Computed values

With r²SCAN molecular dynamics, we obtain for the recoil ejection of SiCl from the surface of Si0.5Ge0.5(100)-2×1:H (one per dimer atom) after H→Cl exchange at 3.3 per nm² (single trajectory, recoil energy 8.046 eV, whole SiCl group kicked along the outward surface normal, 3 Si–Ge bonds to the surface, group's Si atom 1.93 Å below the topmost atom, 1.22 nm² cell, 0 K) a highest force resisting detachment of SiCl from the surface of 4.17 eV/Å, a vertical displacement of SiCl at maximum force of 1.08 Å, an off-normal angle of the SiCl trajectory as it gets clear of the surface of 49 degrees, an in-plane translational energy of SiCl on leaving the surface of 0.45 eV, a ro-vibrational KE of SiCl upon detachment from the surface of 0.22 eV and a slab kinetic energy as SiCl clears the surface of 0.64 eV.